Calculated properties

crystal & symmetry & theory & result \\
\hline
Al$_{3}$GeIrSnY$_{3}$ & P$\bar{6}$, no. 174 & r2SCAN & occupation n_4d per Y atom 2.2; occupied Y 4d band center relative to the Fermi level -2.75 eV; occupation n_5d per Ir atom 8.1; occupied Ir 5d band center relative to the Fermi level -3.24 eV; occupation n_3p per Al atom 2.2; occupied Al 3p band center relative to the Fermi level -3.72 eV \\
MnFe2Rh9 & P4/mmm & r2SCAN & occupation n_3d per Mn atom 5.5; occupied Mn 3d band center relative to the Fermi level -2.91 eV; occupation n_3d per Fe atom 6.4; occupied Fe 3d band center relative to the Fermi level -3.56 eV; occupation n_4d per Rh atom 8.3; occupied Rh 4d band center relative to the Fermi level -2.83 eV \\
SrPt2Sn4 & Pnma & r2SCAN & occupation n_5d per Pt atom 9.1; occupied Pt 5d band center relative to the Fermi level -3.90 eV; occupation n_5s per Sn atom 1.6; occupied Sn 5s band center relative to the Fermi level -7.57 eV; occupation n_5p per Sn atom 2.7; occupied Sn 5p band center relative to the Fermi level -3.62 eV \\
Ca$_{3}$Mg$_{4}$Y$_{2}$ & P$\bar{3}$m1, no. 164 & r2SCAN & occupation n_4d per Y atom 2.6; occupied Y 4d band center relative to the Fermi level -0.91 eV \\
MoS$_{4}$Se$_{4}$W$_{3}$ & P$\bar{6}$m2, no. 187 & r2SCAN+rVV10 & occupation n_3p per S atom 4.3; centroid of the occupied S 3p PDOS (E$_{VBM}$ = 0) -4.34 eV \\
Bi2NiCrO6 & P21/c & r2SCAN+U & occupation n_6s per Bi atom 1.8; occupied Bi 6s band center relative to the Fermi level -8.73 eV; occupation n_6p per Bi atom 1.3; occupied Bi 6p band center relative to the Fermi level -4.59 eV; occupation n_3d per Ni atom 8.2; occupied Ni 3d band center relative to the Fermi level -3.54 eV \\
Cl$_{2}$Cu$_{3}$F$_{6}$Ti & P$\bar{1}$, no. 2 & r2SCAN+U & occupation n_2p per F atom 5.6; centroid of the occupied F 2p PDOS (E$_{VBM}$ = 0) -5.32 eV \\
As$_{7}$Fe$_{12}$Zr$_{2}$ & Pm, no. 6 & r2SCAN & occupation n_4d per Zr atom 3.3; occupied Zr 4d band center relative to the Fermi level -3.08 eV; occupation n_3d per Fe atom 6.7; occupied Fe 3d band center relative to the Fermi level -3.06 eV; occupation n_4s per As atom 1.6; occupied As 4s band center relative to the Fermi level -12.84 eV \\
Mg6In5Sn & Immm & r2SCAN & occupation n_5s per In atom 1.5; occupied In 5s band center relative to the Fermi level -5.44 eV; occupation n_5p per In atom 2.8; occupied In 5p band center relative to the Fermi level -3.05 eV; occupation n_5s per Sn atom 1.7; occupied Sn 5s band center relative to the Fermi level -7.22 eV \\
CrEuF$_{5}$ & P2$_{1}$/c, no. 14 & r2SCAN+U & occupation n_2p per F atom 5.6; occupied F 2p band center relative to the Fermi level -6.65 eV \\
Tb2OsB6 & Pbam & r2SCAN & occupation n_5d per Tb atom 2.1; occupied Tb 5d band center relative to the Fermi level -4.15 eV; occupation n_5d per Os atom 6.6; occupied Os 5d band center relative to the Fermi level -3.57 eV; occupation n_2p per B atom 2.4; occupied B 2p band center relative to the Fermi level -4.50 eV \\
C$_{10}$H$_{12}$N$_{4}$O$_{5}$S$_{2}$Zn & C2/c, no. 15 & r2SCAN+rVV10 & occupation n_2p per N atom 3.9; centroid of the occupied N 2p PDOS (E$_{VBM}$ = 0) -5.54 eV; occupation n_1s per H atom 0.5; centroid of the occupied H 1s PDOS (E$_{VBM}$ = 0) -7.10 eV; occupation n_3p per S atom 3.8; centroid of the occupied S 3p PDOS (E$_{VBM}$ = 0) -3.88 eV \\
BiHgI & C2/m, no. 12 & r2SCAN+rVV10 & occupation n_6s per Bi atom 1.9; centroid of the occupied Bi 6s PDOS (E$_{VBM}$ = 0) -10.25 eV; occupation n_6p per Bi atom 3.1; centroid of the occupied Bi 6p PDOS (E$_{VBM}$ = 0) -1.90 eV; occupation n_5d per Hg atom 10; centroid of the occupied Hg 5d PDOS (E$_{VBM}$ = 0) -6.71 eV \\
AuIn$_{8}$La$_{2}$ & P4/mmm, no. 123 & r2SCAN & occupation n_5d per La atom 2.5; occupied La 5d band center relative to the Fermi level -2.33 eV; occupation n_4f per La atom 0.2; occupied La 4f band center relative to the Fermi level -1.14 eV; occupation n_5d per Au atom 9.5; occupied Au 5d band center relative to the Fermi level -5.50 eV \\
AlGaTi & I4$_{1}$/amd, no. 141 & r2SCAN & occupation n_3p per Al atom 2.1; occupied Al 3p band center relative to the Fermi level -4.23 eV \\
HgS$_{2}$Zn & R3m, no. 160 & r2SCAN & occupation n_5d per Hg atom 10; centroid of the occupied Hg 5d PDOS (E$_{VBM}$ = 0) -6.50 eV; occupation n_3d per Zn atom 10; centroid of the occupied Zn 3d PDOS (E$_{VBM}$ = 0) -6.59 eV; occupation n_3p per S atom 5.1; centroid of the occupied S 3p PDOS (E$_{VBM}$ = 0) -2.87 eV \\
Ge$_{4}$La$_{2}$Rh$_{3}$Zn & P$\bar{4}$m2, no. 115 & r2SCAN & occupation n_5d per La atom 2.2; occupied La 5d band center relative to the Fermi level -2.54 eV; occupation n_4f per La atom 0.2; occupied La 4f band center relative to the Fermi level -1.72 eV; occupation n_4d per Rh atom 8.4; occupied Rh 4d band center relative to the Fermi level -2.52 eV \\
BeNpP & P6$_{3}$/mmc, no. 194 & r2SCAN & occupation n_6d per Np atom 2.5; occupied Np 6d band center relative to the Fermi level -2.98 eV; occupation n_5f per Np atom 4.1; occupied Np 5f band center relative to the Fermi level -0.90 eV; occupation n_3p per P atom 3.4; occupied P 3p band center relative to the Fermi level -4.40 eV \\
CaY3Ir8 & R3m & r2SCAN & occupation n_4d per Y atom 2.1; occupied Y 4d band center relative to the Fermi level -2.94 eV; occupation n_5d per Ir atom 8.0; occupied Ir 5d band center relative to the Fermi level -2.95 eV \\
Sr2Cu2Ag & Immm & r2SCAN & occupation n_3d per Cu atom 9.9; occupied Cu 3d band center relative to the Fermi level -2.79 eV; occupation n_4d per Ag atom 9.9; occupied Ag 4d band center relative to the Fermi level -4.99 eV \\
BaInZn & P6$_{3}$/mmc, no. 194 & r2SCAN & occupation n_5p per Ba atom 6.0; occupied Ba 5p band center relative to the Fermi level -13.89 eV; occupation n_3d per Zn atom 10; occupied Zn 3d band center relative to the Fermi level -7.32 eV; occupation n_5s per In atom 1.6; occupied In 5s band center relative to the Fermi level -5.22 eV \\
AgLa$_{2}$P$_{3}$Pt$_{4}$ & P$\bar{4}$m2, no. 115 & r2SCAN & occupation n_5d per La atom 2.1; occupied La 5d band center relative to the Fermi level -3.22 eV; occupation n_4f per La atom 0.2; occupied La 4f band center relative to the Fermi level -2.31 eV; occupation n_5d per Pt atom 8.9; occupied Pt 5d band center relative to the Fermi level -3.84 eV \\
RbHgBrCl2 & Cmcm & r2SCAN+rVV10 & occupation n_4p per Rb atom 6.0; centroid of the occupied Rb 4p PDOS (E$_{VBM}$ = 0) -9.17 eV; occupation n_5d per Hg atom 9.9; centroid of the occupied Hg 5d PDOS (E$_{VBM}$ = 0) -5.63 eV; occupation n_4p per Br atom 5.7; centroid of the occupied Br 4p PDOS (E$_{VBM}$ = 0) -0.93 eV \\
Au$_{4}$GaMg$_{2}$Sn & R$\bar{3}$m, no. 166 & r2SCAN & occupation n_5s per Sn atom 1.8; occupied Sn 5s band center relative to the Fermi level -7.48 eV; occupation n_5p per Sn atom 3.3; occupied Sn 5p band center relative to the Fermi level -3.91 eV \\
Cu$_{2}$EuGe$_{2}$ & I4/mmm, no. 139 & r2SCAN & occupation n_5d per Eu atom 1.9; occupied Eu 5d band center relative to the Fermi level -3.41 eV; occupation n_4f per Eu atom 6.8; occupied Eu 4f band center relative to the Fermi level -0.34 eV; occupation n_3d per Cu atom 9.7; occupied Cu 3d band center relative to the Fermi level -3.36 eV \\
GaTe$_{3}$Y$_{4}$ & Cmmm, no. 65 & r2SCAN+rVV10 & occupation n_4d per Y atom 2.1; occupied Y 4d band center relative to the Fermi level -2.84 eV; occupation n_4s per Ga atom 1.2; occupied Ga 4s band center relative to the Fermi level -6.07 eV; occupation n_4p per Ga atom 2.7; occupied Ga 4p band center relative to the Fermi level -1.21 eV \\
AmCuO$_{6}$Ra$_{2}$ & I4/mmm, no. 139 & r2SCAN+U & occupation n_2p per O atom 4.9; centroid of the occupied O 2p PDOS (E$_{VBM}$ = 0) -2.37 eV \\
K$_{2}$RbSe$_{4}$V & I$\bar{4}$2m, no. 121 & r2SCAN+rVV10 & occupation n_4p per Rb atom 6.0; centroid of the occupied Rb 4p PDOS (E$_{VBM}$ = 0) -10.49 eV; occupation n_3p per K atom 6.0; centroid of the occupied K 3p PDOS (E$_{VBM}$ = 0) -13.41 eV; occupation n_3d per V atom 3.7; centroid of the occupied V 3d PDOS (E$_{VBM}$ = 0) -1.96 eV \\
Cu$_{2}$Ga$_{2}$Pt & C2/m, no. 12 & r2SCAN & occupation n_5d per Pt atom 9.0; occupied Pt 5d band center relative to the Fermi level -3.97 eV; occupation n_3d per Cu atom 9.7; occupied Cu 3d band center relative to the Fermi level -3.39 eV; occupation n_4s per Ga atom 1.2; occupied Ga 4s band center relative to the Fermi level -7.36 eV \\
La$_{5}$OSn$_{3}$ & P6$_{3}$/mcm, no. 193 & r2SCAN & occupation n_5d per La atom 1.9; occupied La 5d band center relative to the Fermi level -1.96 eV; occupation n_4f per La atom 0.1; occupied La 4f band center relative to the Fermi level -1.58 eV; occupation n_5s per Sn atom 1.4; occupied Sn 5s band center relative to the Fermi level -6.93 eV \\
Sc2PtGa8 & P4/mmm & r2SCAN & occupation n_4p per Ga atom 2.1; occupied Ga 4p band center relative to the Fermi level -4.08 eV \\
V12Cr & R-3m & r2SCAN & occupation n_3d per V atom 4.0; occupied V 3d band center relative to the Fermi level -1.44 eV; occupation n_3d per Cr atom 5.3; occupied Cr 3d band center relative to the Fermi level -1.71 eV \\